Calculations on the (101) surface of Gd2O2Se (I4/mmm) (3.6 Å film) with GGA-PBEsol yield a net magnetization of 2.80 μB/atom.